DFT results

oxygen vacancy with incorporated sulfur near the interface between amorphous Al2O3 and the amorphous In3GaZn2O8 beneath it (0.4 angstroms inside the In3GaZn2O8 (amorphous) from interface 1) was studied in HSE06 (remark: one site in one model; shallow levels aren't counted; the passivant doesn't stay bonded at the defect; includes a wider rearrangement of the stack; a more oxidized form may be more stable; its depth differs with its charge), where its preferred charge state for a Fermi level at the valence band top of amorphous In3GaZn2O8 equals 6 e.